Calculations on defect complex of an oxygen vacancy and an added hydrogen atom near the a-SiO2/a-InGaZnO4 heterointerface (model 2) (6.4 Å into the amorphous InGaZnO4 from interface 2) with r2SCAN (remark: one site in one model; includes a wider rearrangement of the stack; a lower structure may be missing; the passivant doesn't stay bonded at the defect; not checked against measurements) yield a passivation reaction energy (negative if exothermic) exchanging atoms with H2 molecules (Fermi level at mid-gap of amorphous InGaZnO4) of -1.24 eV.